Calculated properties

r²SCAN gives AgIn3Sb2Te2 (space group P-4m2) a bulk modulus of 42 GPa.
r²SCAN predicts that BaRh5P3 (space group Cmcm) has a bulk modulus of 166 GPa.
r²SCAN+U gives GdO3V (space group Pnma) a bulk modulus of 194 GPa.
r²SCAN predicts that GeMnSc (space group P-62m) has a bulk modulus of 92 GPa.